Simulation summary

1. Ti(0001) on a Sr-terminated SrHfO3(101) substrate: r²SCAN+rVV10 (remark: this method failed a lab check: a work of adhesion's change between two substrates) W_sep 1.63 J/m^2, adhesion energy W_ad (capped at twice the metal's surface energy) 1.63 J/m^2, θ_c 109 deg
2. CrSb(10-10) (P63/mmc) grown on LiF(100) (Fm-3m): r²SCAN+rVV10 (remark: this method failed a lab check: work of separation) W_sep 0.212 J/m^2
3. TiRe(100) (Pm-3m) grown on ZnIn2Te4(100) (I-4): r²SCAN+rVV10 (remark: this method failed a lab check: work of separation) W_sep 2.55 J/m^2
4. BaAl2O4(0001) (P6322) grown on InSb(111)A (F-43m): r²SCAN+rVV10 W_sep 0.916 J/m^2, minimum distance across the interface d_min 2.18 Å, interfacial dipole energy -2.22 eV
5. As2Te3(201) (C2/m) grown on BP(110) (F-43m): r²SCAN+rVV10 W_sep 0.437 J/m^2, minimum distance across the interface d_min 2.27 Å, interfacial dipole energy -0.853 eV
6. F-43m ErAuSn(110) on Pbam PbZrO3(100): r²SCAN+rVV10 W_sep 1.09 J/m^2, minimum distance across the interface d_min 2.04 Å, interfacial dipole energy 0.442 eV
7. Pm-3m MgAu(111) on I41/a BaWO4(001): r²SCAN+rVV10 (remark: this method failed a lab check: work of separation) W_sep 0.933 J/m^2
8. Im-3m Li(110) on P63/m Nb3S4(10-10): r²SCAN+rVV10 W_sep 2.01 J/m^2, minimum distance across the interface d_min 2.39 Å, Φ(film) − Φ(substrate) -1.68 eV
9. YGe(001) (Cmcm) grown on ZrSi(010) (Cmcm): r²SCAN+rVV10 W_sep 1.93 J/m^2, minimum distance across the interface d_min 2.45 Å, Φ(film) − Φ(substrate) -1.35 eV
10. ScNi2(111) (Fd-3m) grown on Mg(0001) (P63/mmc): r²SCAN+rVV10 W_sep 2.68 J/m^2, minimum distance across the interface d_min 2.44 Å, Φ(film) − Φ(substrate) 0.909 eV
11. I41md TaP(101) on Pnnm Bi2O2S(110): r²SCAN+rVV10 (remark: this method failed a lab check: work of separation) W_sep 1.21 J/m^2
12. ScRh3(100) (Pm-3m) grown on HoTl(100) (Pm-3m), coincidence cell 4: r²SCAN+rVV10 W_sep 4.87 J/m^2, minimum distance across the interface d_min 2.75 Å, Φ(film) − Φ(substrate) 1.52 eV